Simulation summary

1. dual cation-doped m-HfO2 (P21/c) with Al on 6.25% and Gd on 6.25% of cation sites and charge-compensating vacancies on 3.12% of O sites, unstressed, disorder represented by a single Hf28Al2Gd2O62 quasirandom cell: r2SCAN+rVV10 CN_eff(O) 3.2, mean O bond length 2.104 Å
2. O vacancy near the interface in ZrO2/SiO2/Si(001), d = 3.7 Å on the amorphous ZrO2 side of interface 3 (second SiO2/ZrO2 interface), coordinated by 3 Zr: HISS (remark: one site in one model; a lower structure may be missing; the same calculation in HSE06 missed its lab check) (+2/0) charge transition level above the Si VBM 0.71 eV
3. O2 adsorbed at the bare (001) facet of anatase-phase TiO2, adsorbed without dissociation, 0.78/nm²: ωB97M-V//r2SCAN+rVV10 (remark: not checked against measurements; the real surface's reconstruction is left out; the surface is metastable, as it has a lower form) adsorption energy, negative when adsorption is favourable -0.15 eV
4. [Mg(NO3)(OH)(H2O)4](aq), octahedral, singlet, ligand bound by 1 O; ligand, in any protonation state: nitrate: ωB97M-V/SMD//B3LYP-D4 with 12 explicit outer waters total intrinsic atomic orbital (IAO) charge on the outer waters 0.04 e
5. amorphous ternary oxide containing indium and zinc in a mole ratio of 1 to 3, Zn atom (neighbours O at 1.89, 1.93, 1.96 and 2.06 Å; nearest metal Zn at 2.68 Å; 2.51 Å from the defect) at interstitial H (charge +1; as a hydroxyl; nearest metals Zn at 2.3 Å, Zn at 2.5 Å, Zn at 2.5 Å, Zn at 2.5 Å and In at 2.6 Å): LAK on r2SCAN geometries (remark: such values missed their lab check; a learned potential made the glass) ⁶⁷Zn quadrupole coupling constant (C_Q) 30.4 MHz, electric field gradient asymmetry parameter 0.58
6. the reaction TaBr5* → TaBr4* + Br* on Al-terminated Al3Ta(110) precovered with 3.6 CH3CH(CH2)CH3 per nm², 1.4 nm² cell: optB88-vdW//rev-vdW-DF2 (remark: the same calculation in rev-vdW-DF2 missed its lab check on clean surfaces' barriers; the layer rearranges into a higher form than its reference, and a lower one may exist; it binds differently on the clean surface) transition-state energy relative to that on the clean surface, both referenced to the gas phase 1.96 eV
7. bixbyite In2O3 [Ia-3], N-Ga pair (N_O–Ga_In), charge 0, spin 1/2, on the In site with 6 O at a mean 2.19 Å, about C1 symmetry, nucleus: Ga with 4 O at 1.97 to 2.25 Å and 1 N at 2.00 Å, part of the defect, 2.0 Å from the atom with the most spin: r2SCAN on HSE06 geometries ⁶⁹Ga nuclear quadrupole coupling eQV_zz/h -18.6 MHz, spin-up minus spin-down electron count in the atom's Voronoi cell -0.010 electrons
8. the gas-phase ion-pair formation e⁻ + TaEtCl4 → TaCl4⁻ + C2H5⁺ + e⁻: CCSD(T)//ωB97X-D3(BJ) (remark: not checked against measurements; a ground state's spin is unsure) E_th (thermochemical, 0 K) 8.52 eV
9. the aqueous cleavage of the Si-O bond of Si(OH)3-OGe(OH)3 (a cluster model of SiGe's oxide) by H2F3⁻, 3 further explicit waters, etchant at 1 mol/L, associative path: PBE0-D3(BJ)/SMD//B3LYP-D4 (remark: this method missed its lab check) complexation free energy at 25 °C (reactant complex minus separated reactants) -8.2 kJ/mol, G(TS1) − G(separated reactants) for Si–F formation at 25 °C 39.9 kJ/mol, G(first intermediate, adduct) − G(separated reactants) at 25 °C 22.8 kJ/mol, G(INT2, adduct) − G(separated reactants) at 25 °C 20.0 kJ/mol, free energy of the product complex with respect to the isolated reactants at 25 °C -13.5 kJ/mol
10. Pca2₁ HfO2 with Sc on 12.5% and Mo on 6.25% of the cation sites, zero stress, single Hf26Sc4Mo2O64 SQS, single domain, axis 1 ∥ long axis, axis 3 ∥ P (fluorite reference): GGA-PBEsol (remark: not checked against measurements) d33 -2.2 pm/V, d31 -5.5 pm/V, d32 -2.2 pm/V, d15 -5.5 pm/V, d24 7.7 pm/V, piezoelectric strain coefficient d33,f of a laterally clamped film, along c -4.31 pm/V
11. gaseous Al(AsH3), name: (arsine)aluminium: binary-encounter-Bethe (BEB) theory on G0W0 levels//ωB97X-D3(BJ) (remark: not checked against measurements) electron impact energy at maximum σ_ion 44 eV
12. amorphous oxide with a metal composition of In:Ga:Zn = 2:1:3, O atom (of a hydroxyl; neighbours Zn at 1.95 Å (which has 4 O), Zn at 2.03 Å (5 O), In at 2.40 Å (5 O); H at 0.970 Å; 0.97 Å from the defect) at interstitial H (charge -1; as a hydroxyl; nearest metals Zn at 2.5 Å, Zn at 2.5 Å, In at 2.7 Å, Ga at 2.7 Å and Zn at 3.2 Å): r2SCAN ΔSCF (remark: a learned potential made the glass; it may ionize in a larger cell; metals trap two of the electrons, and in HSE06 such forms are almost never as stable as charge +1; without the cell's charged background, about 0.2 eV higher per unit of positive charge) ΔBE(O 1s) relative to the O mean in the defect-free film 1.91 eV
13. perovskite BaZrO3 with 1 Mg and 2 Ta both substituting for Zr per 8 formula units, minimum-energy configuration among those sampled, fully optimized, P4/mmm symmetry, a ≤ b ≤ c in pseudocubic notation: PBEsol on r2SCAN+rVV10 geometries (remark: not checked against measurements; its symmetry isn't settled) site-averaged aa component of the Ta Born effective charge tensor 7.18 e, mean Ta BEC along b 6.57 e, mean Z*_cc(Ta) 6.57 e, site-averaged aa component of the Zr Born effective charge tensor 6.04 e, mean Zr BEC along b 6.21 e, mean Z*_cc(Zr) 6.21 e
14. clean c-TaN(100) with a distorted structure, C atom (bonded to H, 2 C and Mg, and to Ta of the surface; C-C 1.57 to 1.63 Å, C-Mg 2.20 Å, C-surface Ta 2.38 Å; one of 2 alike) of intact adsorbed MgCp2, coverage 0.65 × 10¹⁴ cm⁻²: r2SCAN ΔSCF on r2SCAN+rVV10 geometries (remark: not checked against measurements; the thin slab distorts; the surface is metastable, as it has a lower form; partly dissociated, with a bond stretched by over 18%; the slab is probably too thin, so it may be 0.4 eV off) core-level C 1s binding-energy shift (relative to C bonded to H, 2 C and Mg in gaseous MgCp2, after adding the adsorbate-free surface's work function) -2.51 eV, initial-state part of the C 1s shift (relative to C bonded to H, 2 C and Mg in gaseous MgCp2, after adding the adsorbate-free surface's work function) 0.10 eV, final-state (screening) part of the C 1s shift (relative to C bonded to H, 2 C and Mg in gaseous MgCp2, after adding the adsorbate-free surface's work function) -2.61 eV
15. Sr-Ge co-doped wurtzite GaN with 4.17% Sr and 4.17% Ge on the cation sites, unstressed, disorder represented by a single Ga44Sr2Ge2N48 quasirandom cell: GGA-PBEsol (remark: not checked against measurements) lattice constant a 3.211 Å, c-axis lattice constant 5.225 Å
16. an O vacancy holding one H in amorphous Ga-Sn-Zn oxide (Ga:Sn:Zn = 1:2:4): HSE06 (relaxed in HSE06) (remark: a learned potential made the glass; not checked against measurements; the RPA puts such levels lower in energy; some of its traps are shallow in r2SCAN, and may ionise in a larger cell; at some sites another trap is over 1 eV lower) spread (1σ) of the +1/-1 defect transition level over sites 0.23 eV, standard deviation among sites of the charge-state transition level (+1/-1), after any energetically downhill hop in either charge state 0.27 eV
17. clean TiN(100) surface after addition of 11.2 H/nm², recoil ejection of NH3 from the surface, surface-normal impulse toward the vacuum on all of NH3, linked to the slab by 1 N–Ti bond, its N located 0.49 Å below the uppermost atom, 0.71 nm² cell at 0 K: PBEsol on r2SCAN geometries (remark: not checked against measurements) unrelaxed removal energy of neutral NH3 (all atoms fixed) 1.22 eV
18. 4H-SiC, Sc-F pair (Sc_Si–F_C), 4H polytype, charge +1, spin 1/2, on the hexagonal site of C and the quasi-cubic site of Si, about Cs symmetry, nucleus: Si with 3 C at 1.85 to 1.86 Å, with the most spin: PBEsol on HSE06 geometries (remark: the isotropic part lacks core polarization) isotropic hyperfine constant a(²⁹Si) -153 MHz, ²⁹Si anisotropic HFCC A_aniso (A∥ = A_iso + 2A_aniso) -52.2 MHz
19. F-43m AlP containing 7.6×10²⁰ cm⁻³ of Te_P defects (3.12% of P sites), periodically repeated neutral dopants, lattice constants fixed at the undoped r2SCAN values, no SOC: HSE06 on r2SCAN geometries (remark: not checked against measurements) doping-induced shift of the lowest level of the split conduction band edge -0.251 eV, spectral weight of the lowest level of the split conduction band edge 33 %, change in energy on doping of the second-lowest level arising from the conduction band edge splitting 0.002 eV, spectral weight of the second-lowest level formed by splitting of the conduction band edge E_c 66 %
20. Al(CH3)Cl2* → Al(CH3)Cl* + Cl* on Al/Cu-terminated η2-CuAl(001) (axes b < c < a): rev-vdW-DF2 (remark: this method missed its lab check) activation barrier relative to the adsorbed reactant 0.50 eV, energy of the activated complex relative to the reactant in the gas phase -1.56 eV
21. H atom in an interstitial position near the boundary between orthorhombic HfO2(100) and amorphous SiO2, 2.8 Å deep in the amorphous SiO2 measured from interface #2, number of bonds: 1 to O for charge +1 e, 1 to Hf and 1 to Si for charge -1 e: HISS (remark: one site in one model; shallow levels aren't counted; its depth differs with its charge) favored charge state at E_F = E_V of orthorhombic HfO2 1 e, stable charge state with the Fermi level at the CBM of orthorhombic HfO2 -1 e
22. amorphous ternary oxide containing indium and zinc in a mole ratio of 2 to 1, O atom (of a hydroxyl; neighbours In at 2.22 Å (which has 6 O), In at 2.25 Å (6 O), In at 2.37 Å (6 O); H at 0.983 Å; 0.98 Å from the defect) at interstitial H (charge +1; as a hydroxyl; nearest metals In at 2.7 Å, In at 2.8 Å, Zn at 2.8 Å, In at 2.9 Å and In at 3.1 Å): HSE06 on r2SCAN geometries (remark: such values missed their lab check; a learned potential made the glass) ¹⁷O C_Q -5.83 MHz, electric field gradient asymmetry parameter 0.59
23. oxidative addition reaction W(CO)5 + PH3 → WH(PH2)(CO)5 in the gas phase: PW6B95-D3(BJ) on a saddle from the learned potential OrbMol-v2 (remark: not checked against measurements; DFT didn't confirm this saddle) transition-state energy without ZPE or thermal corrections vs. the free reactants (singlet route, step 2 of 2) -21.9 kJ/mol
24. clean (100)-oriented MgO surface, N atom (bonded to 2 C and Si, and to Mg of the surface; one of 2 alike) of intact adsorbed SiH2(NEt2)2, coverage 0.57 × 10¹⁴ cm⁻²: r2SCAN+rVV10 N-C bond length (min) 1.47 Å, N-C bond length (max) 1.48 Å, internuclear distance of the nitrogen-silicon bond 1.81 Å, nitrogen–magnesium bond distance to the surface 2.43 Å, Δz above the uppermost heavy atom of the adsorbate-free surface 2.5 Å
25. cubic Y2O3, substitutional Sc impurity at the Y site (Sc_Y), 6-fold O-coordinated Y site, mean distance 2.28 Å, total magnetic moment 1 μB for q = +1 and 0 μB for q = 0: DD-r2SCAN (remark: from an extrapolated curve; such values missed their lab check) structural relaxation energy of the q = +1 state from the atomic positions of the q = 0 state 1.21 eV, Huang–Rhys factor on the q = +1 potential energy surface, starting from the q = 0 structure 32
26. MgZn7Se8 [F-43m], substitutional Ni impurity at the Zn site (Ni_Zn), ordered alloy, 24g site with 4-fold Se coordination, mean Se distance 2.46 Å, growth regime giving the lowest formation energy, Ni and Zn chemical potentials of -0.33 and -1.31 eV referenced to the elemental phases: r2SCAN with HSE06 band edges (remark: not checked against measurements) formation energy (charge +1, Fermi level at VBM) 0.19 eV, formation energy (charge 0, Fermi level at VBM) 0.52 eV, formation energy (charge -1, Fermi level at VBM) 2.43 eV, formation energy (charge -2, Fermi level at VBM) 5.71 eV, formation energy with the Fermi level at midgap 0.52 eV
27. three-coordinate B bonded to three Si atoms in place of a dangling-bond Si near the HfSiO4/Si(001) boundary, in the silicon layer, 0.6 Å away from interface 2 with HfSiO4, bottom (001) face: HISS (remark: one site in one model; the same calculation in HSE06 missed its lab check) (0/-1) charge transition level above the Si VBM 1.31 eV
28. bare Cu(100) surface, Cl atom (bonded to Mo, and to 2 Cu of the surface) of intact adsorbed MoO2Cl2, coverage 0.99 × 10¹⁴ cm⁻²: PBEsol ΔSCF on r2SCAN+rVV10 geometries (remark: its lab check passed, but had no case like this; at best metastable, as a reacted form is lower) E_B(Cl 2p3/2) (E_F = 0, calibrated to one experimental line) 198.47 eV
29. AB-type thermal ALD of Mo on the Mo(321) surface (A = MoO2(acac)2, B = Si2H6), doses: 10 Pa for 2 s then 100 Pa for 10 s, with 5 s purges, acac: acetylacetonate: a mean-field microkinetic model on RPBE//rev-vdW-DF2 (worse than guessing on published processes) (remark: this model missed its lab check; every site acts as a step edge in the model; the precursor already loosens a ligand as it lands; the model has no sink for the precursor's carbon, so any that stays limits growth; saturation is unsure, as dense layers rebuild the surface; no growth of Mo, with solid MoSi2 favoured; that may be false, as this functional puts deposition too far uphill) net Mo growth per cycle at 100 °C 0.00 atoms/nm², net Mo growth per cycle at 300 °C 0.00 atoms/nm², net Mo growth per cycle at 400 °C 0.00 atoms/nm²
30. nitrided SiO2 on the (11-20) face of 4H-SiC, Si atom (bonded to 1 H at 1.48 Å, 1 N at 1.77 Å and 2 C at 1.91 to 1.92 Å; 3.4 Å from the defect's centre; 0.7 Å into the 4H-SiC from the interface) at interstitial H (charge +1; at the interface) in a stack: r2SCAN ΔSCF on HSE06 geometries (remark: atoms' shifts narrowly missed their lab check; one small model of the interface; the frozen core made Si's shifts 12% too large in test molecules) Si 2p CLS vs. the mean BE inside defect-free 4H-SiC 1.00 eV
31. amorphous Ga-Zn oxide (Ga:Zn = 2:1), O atom (bonded to 1 Ga and 2 Zn; 2.76 Å from the defect) at an O vacancy holding two H (charge +2; as one H on metal and a hydroxyl; the missing O was bonded to 2 Ga and 1 Zn; nearest metals Ga at 1.8 Å, Ga at 1.9 Å, Zn at 3.2 Å, Ga at 3.4 Å and Ga at 3.5 Å): r²SCAN (remark: such values missed their lab check; a learned potential made the glass) ¹⁷O C_Q -2.24 MHz, electric field gradient asymmetry parameter 0.83
32. trimethylsilyl-passivated SiO2 (101) surface (α-cristobalite model) with 2.4 ≡Si-O-SiMe3 and 2.4 OH per nm², etch step (*O)Si(CH3)3 + HF(g) + H2O(g) → *OH + H2O(g) + SiF(CH3)3(g) (HF breaking the last Si-O back bond, with H2O as the proton's relay), surface unit cell of 1.63 nm²: ωB97M-V//r2SCAN+rVV10 with a CCSD(T) cluster correction (remark: r2SCAN+rVV10 missed its lab check on barriers) activation barrier relative to the adsorbed state 1.79 eV, transition-state energy vs. reactants at infinite separation 0.50 eV, transition-state energy relative to the adsorbed products 1.64 eV